Compound	Space group	Method	Remark	Result
C5H9N2O8Tm	C2221	r2SCAN+rVV10	-	mean Bader basin volume (N) 17.2 Å³; mean Bader basin volume (H) 4.5 Å³; mean Bader basin volume (Tm) 11.8 Å³; mean Bader basin volume (C) 6.4 Å³; mean Bader basin volume (O) 15.0 Å³
CsKEu2Sb2	P4mm	r2SCAN+rVV10	-	band centre from the valence band top (filled shells, Eu 4f) -0.09 eV; electrons per atom (filled shells, Sb 5s) 1.6; band centre from the valence band top (filled shells, Sb 5s) -8.59 eV; electrons per atom (filled shells, Sb 5p) 4.2; band centre from the valence band top (filled shells, Sb 5p) -1.74 eV
La3Sc2Ge3	P63/mcm	r2SCAN	-	plasma frequency 1.76 eV; rms Fermi velocity 2.28 ×10⁵ m/s; resistivity times mean free path 40.8 ×10⁻¹⁶ Ω m²; lowest plasma frequency 1.61 eV; highest plasma frequency 2.03 eV; resistivity times mean free path along best axis 33.1 ×10⁻¹⁶ Ω m²
Ba2CoMoO6	Fm-3m	r2SCAN+U	-	net moment 0.00 μB per atom
Mo8Sr7BaO24	P2	r2SCAN+U	-	net moment 0.00 μB per atom
Pd6AuSb	P4/mmm	r2SCAN	metallic, and in good metals electrons carry most of the heat	bulk over shear modulus 5.50; longitudinal sound speed 4.11 km/s; transverse sound speed 1.57 km/s; mean sound speed 1.79 km/s; Debye temperature 212 K; minimum lattice thermal conductivity 0.64 W/(m K)
Sn3MgSc2	C2/c	r2SCAN	-	bulk modulus 66 GPa
Nb12ZnGa3	Pmmm	r2SCAN	-	unscreened plasma energy of free electrons 3.90 eV; least unscreened plasma energy over polarisations 3.77 eV; lowest plasmon 19.50 eV; plasmonic quality −ε1/ε2 at 633 nm 0.12; sunlight absorbed by an opaque piece 36 %; daylight through a 10 nm film 18 %
AgRb2F6	C2/m	HSE06	-	calculated least direct gap 2.17 eV
SnRh2Na2O6	C2/m	r2SCAN	-	mean electron mass 2.20 electron masses
C9H6Cl3NO	P21/c	r2SCAN+rVV10	-	mean Bader basin volume (C) 9.0 Å³; mean Bader basin volume (H) 6.2 Å³; mean Bader basin volume (O) 16.9 Å³; mean Bader basin volume (N) 11.2 Å³; mean Bader basin volume (Cl) 31.2 Å³
Ga2GeBr6Cl2	P-3	HSE06	-	calculated least direct gap 3.68 eV; calculated band gap with spin-orbit coupling 3.60 eV